Computed values

At the DFT (r2SCAN) level, the 121Sb Mössbauer effect in Ba3BiSb2O9 (P-3m1) shows a Sb Mössbauer shift δ (w.r.t. InSb) of 2.56 mm/s, a Sb quadrupole interaction eQV_zz of 1.63 mm/s, an antimony electric field gradient (Vzz) of -3.72 ×10²¹ V/m² and an EFG asymmetry parameter η at the Sb site of 0.00.
According to DFT (r2SCAN), the 121Sb Mössbauer spectrum of ScSb (Pm-3m) has a Sb Mössbauer shift δ (w.r.t. InSb) of -0.17 mm/s and a Sb quadrupole interaction eQV_zz of 0.00 mm/s.
At the DFT (r2SCAN) level, the 121Sb Mössbauer effect in Zr2OsPdSb2 (I-42d) shows a Sb Mössbauer shift δ (w.r.t. InSb) of 2.51 mm/s, a Sb quadrupole interaction eQV_zz of 1.24 mm/s, an antimony electric field gradient (Vzz) of -2.82 ×10²¹ V/m² and an EFG asymmetry parameter η at the Sb site of 0.86.
According to DFT (r2SCAN), the 121Sb Mössbauer effect in La4IrSb (P2_1/m) has a Sb Mössbauer shift δ (w.r.t. InSb) of 1.05 mm/s, a Sb quadrupole interaction eQV_zz of 3.02 mm/s, an antimony electric field gradient (Vzz) of -6.88 ×10²¹ V/m² and an EFG asymmetry parameter η at the Sb site of 0.26.
At the DFT (r2SCAN) level, the 121Sb Mössbauer spectrum of Ni5InSb (P4/mmm) shows a Sb Mössbauer shift δ (w.r.t. InSb) of 2.39 mm/s, a Sb quadrupole interaction eQV_zz of 1.39 mm/s, an antimony electric field gradient (Vzz) of -3.17 ×10²¹ V/m² and an EFG asymmetry parameter η at the Sb site of 0.00.
At the r2SCAN+rVV10 level, the 121Sb Mössbauer effect in Y3ScSb2 (Immm) shows a Sb Mössbauer shift δ (w.r.t. InSb) of 1.99 mm/s, a Sb quadrupole interaction eQV_zz of 0.79 mm/s, an antimony electric field gradient (Vzz) of -1.81 ×10²¹ V/m² and an EFG asymmetry parameter η at the Sb site of 0.31.
According to DFT (r2SCAN), the 121Sb Mössbauer spectrum of Ag2Ni2SbO6 (C2/m) has a Sb Mössbauer shift δ (w.r.t. InSb) of 6.80 mm/s, a Sb quadrupole interaction eQV_zz of 4.77 mm/s, an antimony electric field gradient (Vzz) of -10.9 ×10²¹ V/m² and an EFG asymmetry parameter η at the Sb site of 0.61.
At the DFT (r2SCAN) level, the 121Sb Mössbauer spectrum of FeSb2O4 (P42/mbc) shows a Sb Mössbauer shift δ (w.r.t. InSb) of -2.57 mm/s, a Sb quadrupole interaction eQV_zz of 16.36 mm/s, an antimony electric field gradient (Vzz) of -37.3 ×10²¹ V/m² and an EFG asymmetry parameter η at the Sb site of 0.12.
At the DFT (r2SCAN) level, the 121Sb Mössbauer effect in CaNi4Sb12 (Im-3) shows a Sb Mössbauer shift δ (w.r.t. InSb) of -1.80 mm/s, a Sb quadrupole interaction eQV_zz of 3.84 mm/s, an antimony electric field gradient (Vzz) of -8.77 ×10²¹ V/m² and an EFG asymmetry parameter η at the Sb site of 0.58.
According to r2SCAN+rVV10, the 121Sb Mössbauer effect in Y2SbTe (R3m) has a Sb Mössbauer shift δ (w.r.t. InSb) of 1.58 mm/s, a Sb quadrupole interaction eQV_zz of -1.13 mm/s, an antimony electric field gradient (Vzz) of 2.57 ×10²¹ V/m² and an EFG asymmetry parameter η at the Sb site of 0.00.
According to DFT (r2SCAN), the 121Sb Mössbauer spectrum of LaNi2GaSb (P4/nmm) has a Sb Mössbauer shift δ (w.r.t. InSb) of 2.15 mm/s, a Sb quadrupole interaction eQV_zz of -2.25 mm/s, an antimony electric field gradient (Vzz) of 5.14 ×10²¹ V/m² and an EFG asymmetry parameter η at the Sb site of 0.00.
At the DFT (r2SCAN) level, the 121Sb Mössbauer effect in perovskite NaSbO3 (Pnma) shows a Sb Mössbauer shift δ (w.r.t. InSb) of 8.64 mm/s, a Sb quadrupole interaction eQV_zz of 0.57 mm/s, an antimony electric field gradient (Vzz) of -1.29 ×10²¹ V/m² and an EFG asymmetry parameter η at the Sb site of 0.90.
According to DFT (r2SCAN), the 121Sb Mössbauer spectrum of Ti4BiSb (I4mm) has a Sb Mössbauer shift δ (w.r.t. InSb) of 2.31 mm/s, a Sb quadrupole interaction eQV_zz of 1.36 mm/s, an antimony electric field gradient (Vzz) of -3.10 ×10²¹ V/m² and an EFG asymmetry parameter η at the Sb site of 0.00.
At the r2SCAN+rVV10 level, the 121Sb Mössbauer effect in stibnite-type BiSbSe3 shows a Sb Mössbauer shift δ (w.r.t. InSb) of -6.00 mm/s, a Sb quadrupole interaction eQV_zz of 7.76 mm/s, an antimony electric field gradient (Vzz) of -17.7 ×10²¹ V/m² and an EFG asymmetry parameter η at the Sb site of 0.01.
According to DFT (r2SCAN), the 121Sb Mössbauer effect in RbSb(AsO4)2 (P-3) has a Sb Mössbauer shift δ (w.r.t. InSb) of 8.78 mm/s, a Sb quadrupole interaction eQV_zz of 0.61 mm/s, an antimony electric field gradient (Vzz) of -1.40 ×10²¹ V/m² and an EFG asymmetry parameter η at the Sb site of 0.00.
At the DFT (r2SCAN) level, the 121Sb Mössbauer effect in Sc6PtSb2 (P-62m) shows a Sb Mössbauer shift δ (w.r.t. InSb) of 1.84 mm/s, a Sb quadrupole interaction eQV_zz of 0.32 mm/s, an antimony electric field gradient (Vzz) of -0.74 ×10²¹ V/m² and an EFG asymmetry parameter η at the Sb site of 0.00.